DFT results

With hybrid DFT (HSE06), we obtain for RuPd3Ge4 (Pm) (remark: doubtful: it includes the strain energy of another functional's geometry) a formation energy from the elements of -0.54 eV/atom.